ωB97M-V/SMD//B3LYP-D4 gives Ga-O bond breaking by H2O2(aq), without O-O scission, in Ga2O3 modeled as a Ga(OH)2(H2O)-OGa(OH)2(H2O) cluster (3 additional explicit water molecules, 1 M etchant, pathway in which the metal first binds the incoming group) (remark: this method missed its lab check; the change with temperature is unreliable; the metal has fewer neighbors than in many solids, so may react far more easily than its film; the metal may hold too few waters; ωB97M-V's barriers on metals are below measured ones; forms with a further bridge, which can be much lower, were left out) a maximum Gibbs energy rise from the reactants or any minimum to a later transition state at 80 °C of 47.3 kJ mol⁻¹ and a base-10 logarithm of the per-bond Eyring rate in s⁻¹ at 80 °C and an etchant concentration of 1 mol L⁻¹ of 5.9.
r2SCAN gives a Ca_C center in beta-SiC (q = +3, S = 1/2, Ca displaced from the lattice site) a smallest eigenvalue of the on-site force-constant matrix of Ca of 4.9 eV/Å², an intermediate principal on-site spring constant k_mid of calcium of 14.1 eV/Å² and an on-site spring constant k_max of calcium in the direction of greatest stiffness of 21.5 eV/Å².
transition-state theory on optB88-vdW//r2SCAN+rVV10 predicts that the reaction [C4H9O3P]H* + MoCl5 → [C4H9O3P]MoCl4* + HCl at a full inhibitor layer of butylphosphonic acid (bound by BuPO3H2 + OH* → PC4H10O3* + H2O; 5.6 per nm²) on Cu2O(100) with bridging OH at an areal density of 5.6/nm², standing in for copper's native oxide (at a gas pressure of 10 Pa, in a 1.43 nm² simulation cell) (remark: not checked against measurements; from a constrained structure, not a true saddle; the adsorbed precursor is ionized, so this holds only at about one per cell; with estimated vibrations) has an Arrhenius activation energy Ea with the adsorbed state as initial state, T = 400 °C of 5.05 eV and a log k (base 10, k in s⁻¹) for the surface reaction from the adsorbed state at 400 °C of -24.7.
LAK + Boltzmann transport with a constant relaxation time gives ZrGeTe [#129] (r2SCAN-relaxed structure) (remark: the same calculation in r2SCAN missed its lab check on Hall coefficients for a constant mean free path; so anisotropic that a polycrystal's value can lie far from the mean) a weak-field ordinary Hall coefficient at 295 K with the magnetic field along the a axis of -7.52 ×10⁻¹⁰ m³/C, an initial slope dρ_H/dB of the ordinary Hall resistivity at 295 K for B ∥ c (negative if electron-like) of 2.08 ×10⁻¹⁰ m³/C and a direction-averaged ordinary low-field Hall coefficient RH at 295 K (negative for electrons) of -4.32 ×10⁻¹⁰ m³/C.
ωB97M-V/SMD//B3LYP-D4 with no outer waters gives the binding of HPO4²⁻ to [Ni(H2O)6]²⁺ yielding [Ni(HPO4)(H2O)5] + H2O in aqueous solution (ligand, in any protonation state: phosphate) (remark: this method missed its lab check; the method's mean absolute error on like measurements is 8.1 log units) a decadic logarithm of the complexation constant at 25 °C of 14.0 and a standard Gibbs energy of reaction (ΔrG°) at 25 °C of -80.0 kJ mol⁻¹.
r2SCAN+rVV10//rev-vdW-DF2 gives the reaction Ru(cymene)(chd)* → Ru(cyclo[C(C(CH3)2)CHCHC(CH3)CHCH])(chd)* + H* on Ru(0001) precovered with 3.8 NH per nm² (1.59 nm² cell, chd: 1,3-cyclohexadiene, cymene: p-cymene) (remark: the same calculation in rev-vdW-DF2 missed its lab check on clean surfaces' barriers; the barrier may be too high, as the path starts above the reactants' lowest state; any barrier to entering the layer is left out) an ETS − E(gas-phase reactant) of -0.96 eV.
HSE06 gives a Nb_Ga center in GaAs a highest stable charge state of 1 e and a lower limit of the stable charge states of 0.00 e.
r2SCAN+rVV10//rev-vdW-DF2 gives PH3* dissociation to PH2* + H* on the NiSi(111) surface exposing both Ni and Si (remark: not checked against measurements) an energy change of the surface reaction, each species adsorbed on its own of -1.05 eV.
PBEsol + transition-state theory with r2SCAN vibrations gives Pd2Si [#189] (0.2 at.% Pd-rich) (remark: the same calculation in r2SCAN missed its lab check on diffusion in compounds; the crystal distorts easily, so it may depend on the cell; a lower path may exist) an activation energy for net-transport (non-tracer) diffusion of Si along the c axis at 300 °C of 0.69 eV.
HSE06 on r2SCAN geometries gives a Ga atom (bonded to 4 O; 3.53 Å from the defect) at an O vacancy holding one H (charge -1; as H on metal; the missing O was bonded to 1 In and 2 Ga; nearest metals Ga at 1.6 Å, In at 2.3 Å, Ga at 2.6 Å, Zn at 3.5 Å and Ga at 3.5 Å) in low-density non-crystalline InGaZnO4 (mass density 5.53 g/cm³) (remark: such values missed their lab check; a learned potential made the glass; metals trap two of the electrons, and in HSE06 such forms are almost never as stable as charge +1; includes a lasting rearrangement of the glass) a ⁷¹Ga C_Q of 12.3 MHz.
detailed balance with unit sticking on optB88-vdW//rev-vdW-DF2 predicts that SiCl4* on Si-terminated IrSi(011) (setting with b < a < c) (remark: the same calculation in rev-vdW-DF2 missed its lab check on binding energies) has a log10 of the desorption rate constant in s⁻¹ at 200 °C of 10.5, a log10 of the desorption rate constant in s⁻¹ at 300 °C of 11.3 and a log10 of the desorption rate constant in s⁻¹ at 400 °C of 11.8.
PBEsol gives the band of the O-H stretch of OH bonded to two Al (the lower in wavenumber of 2 such; 2 modes per cell) at the reacting site before the step O-H* + Hf(MeCp)2Me(OMe) → O-Hf(MeCp)2(OMe)* + CH4 on hydroxylated α-Al2O3(0001), with 15.3 bridging OH per nm² (1.4 nm² cell) (remark: such values missed their lab check in r2SCAN+rVV10) an intensity-weighted average harmonic wavenumber of 3675 1/cm.
r2SCAN predicts that an O atom (bonded to 2 In and 1 Ga; 2.91 Å from the defect) at an O vacancy (charge +2; the missing O was bonded to 1 In, 1 Ga and 2 Zn; nearest metals Zn at 2.4 Å, In at 2.4 Å, Zn at 2.6 Å, Ga at 2.8 Å and Ga at 3.6 Å) in amorphous In-Ga-Zn oxide (In:Ga:Zn = 1:1:2) (remark: not checked against measurements; a learned potential made the glass; includes a lasting rearrangement of the glass; without the cell's charged background, about 0.2 eV higher per unit of positive charge; with the core hole its sign may differ) has an O 1s BE shift (initial state only) vs. mean O BE of the defect-free film of -0.83 eV and a defect-induced initial-state shift in the O 1s binding energy of the same atom of 0.24 eV.
RPBE//PBE0-D3(BJ) predicts that the gas-phase reaction Sc(Me-amd)Cp2 → Sc(CH3NC(CH2)NCH3)Cp + CpH (Me-amd: N,N'-dimethylacetamidinate) (remark: not checked against measurements) has a 298 K enthalpy of reaction of 214.9 kJ mol⁻¹.
DD-RSH-CAM predicts that an Al_Sc center in cubic Sc2O3 (lattice site of multiplicity 8 and Wyckoff letter a, bonded to 6 O, bond lengths averaging 2.12 Å) (remark: the carriers may be the host's own; a charge may not be stable; the host's gap may be too wide) has a trap level Et − Ev (2+/0) of 1.41 eV and a trap depth Ec − Et (2+/0) of 5.86 eV.
PBEsol + non-self-consistent spin-orbit coupling on rescaled r2SCAN geometries gives a freestanding 3.08 nm (111) film of Ag [#225] (conduction along [1-21] at 300 K, 13 atomic planes thick) (remark: not checked against measurements) a ballistic conductance per unit width G/W of 33.6 G₀/nm, a Sharvin conductance per unit cross section GSh/A of 0.857 ×10¹⁵ S/m², a ballistic conductance per area normalized to the bulk value of 0.968 and a (σ/τ)/(σ/τ)_bulk at equal constant τ of 0.939.
scalar-relativistic r2SCAN gives an isolated pair of neutral Ga and Nb atoms (lowest electronic state found, the interaction energy over the bare nuclei's repulsion) (remark: not checked against measurements) a V(r)/[Z₁Z₂e²/(4πε₀r)] at a separation of 0.7 Å of 0.0228, a V(r)/[Z₁Z₂e²/(4πε₀r)] at a separation of 0.8 Å of 0.0154, a V(r)/[Z₁Z₂e²/(4πε₀r)] at a separation of 0.9 Å of 0.0108, a V(r)/[Z₁Z₂e²/(4πε₀r)] at a separation of 1 Å of 0.00768, a V(r)/[Z₁Z₂e²/(4πε₀r)] at a separation of 1.1 Å of 0.00547 and a V(r)/[Z₁Z₂e²/(4πε₀r)] at a separation of 1.2 Å of 0.00387.
r2SCAN predicts that a Zn atom (bonded to 4 O at 1.91 to 2.22 Å) in amorphous In-Ga-Zn oxide (In:Ga:Zn = 2:1:3) (defect-free, quenched sample 2) (remark: such values missed their lab check; a learned potential made the glass) has a ⁶⁷Zn quadrupolar coupling constant C_Q of 29.9 MHz and a ηQ of 0.72.
r2SCAN gives an O atom (neighbours In at 2.09 Å (which has 5 O), In at 2.12 Å (6 O), In at 2.17 Å (6 O), In at 2.30 Å (5 O); 2.61 Å from the defect) at interstitial H (charge -1; as H on metal; nearest metals In at 1.9 Å, In at 2.0 Å, In at 2.9 Å, In at 3.1 Å and In at 3.1 Å) in amorphous In2O3 (remark: such values missed their lab check; a learned potential made the glass; usually not the lowest form at this charge) a C_Q(¹⁷O) of -3.49 MHz and a ηQ of 0.73.
scalar-relativistic LDA gives the Sr + Ir system (two neutral atoms in free space) (lowest electronic state found, head-on collision, vs. center-of-mass energy) (remark: not checked against measurements) a minimum interatomic separation R_min in a collision at 300 eV of 0.943 Å, a minimum interatomic separation R_min in a collision at 1000 eV of 0.706 Å and a minimum interatomic separation R_min in a collision at 3000 eV of 0.518 Å.
LC-ωPBE-D3(BJ)/SMD//B3LYP-D4 predicts that the aqueous-phase reaction of H2O with Ge(GeH3)F2-GeH3 (Ge cluster model) that breaks the Ge-Ge bond (3 additional explicit water molecules, pure water, direct pathway without an adduct) (remark: this method missed its lab check; the change with temperature is unreliable; ωB97M-V's barriers for Ge and SiGe are far above those from measured etch rates) has a base-10 logarithm of the per-bond Eyring rate (s⁻¹) in neat water at 80 °C of -12.0 and a base-10 logarithm of the per-bond Eyring rate (s⁻¹) in neat water at 160 °C of -8.9.
r2SCAN predicts that interstitial N at the θ-CuAl2 (101)[010] symmetric tilt grain boundary (boundary loaded with 4.34 solute atoms per nm²) (remark: a lower structure of the clean boundary exists) has a minimum N-Al internuclear distance of 1.83 Å and a grain boundary expansion relative to the clean boundary, measured along the boundary normal of 0.04 Å.
harmonic transition-state theory on r2SCAN+rVV10//rev-vdW-DF2 gives the dissociation of adsorbed Mo(NH3)F3 into adsorbed Mo(NH2)F3 and H on Mo/N-terminated β-Mo2N(001) (remark: the same calculation in rev-vdW-DF2 missed its lab check on barriers; may include the slab's own magnetism) a log10 of the forward rate constant in s⁻¹ at 200 °C of 8.0, a log10 of the forward rate constant in s⁻¹ at 300 °C of 8.6, a log10 of the forward rate constant in s⁻¹ at 400 °C of 9.0 and a log10 kb (s⁻¹ per site, unit coverages) at 300 °C of -2.3.
transition-state theory on HSE06-D3(BJ)//r2SCAN+rVV10 gives the reaction Ru(tmm)(CO)3 → Ru(tmm)(CO)2* + CO (Ru(tmm)(CO)3 = tricarbonyl(trimethylenemethane)ruthenium) at a full inhibitor layer of ethanol (bound by EtOH + OH* → C2H5O* + H2O; 4.1 per nm²), less one molecule per cell, on amorphous TiO2 with 4.1 OH per nm² (1.46 nm² cell, gas at 10 Pa) (remark: not checked against measurements; an unconfirmed saddle; one patch of a glass that a learned potential made; with estimated vibrations) a log10 of the net rate per site in s⁻¹ at 150 °C, for this reaction in the absence of competing ones of -12.9, a log10 of the net rate per site in s⁻¹ at 250 °C, for this reaction in the absence of competing ones of -10.6 and a log10 of the net rate per site in s⁻¹ at 350 °C, for this reaction in the absence of competing ones of -9.1.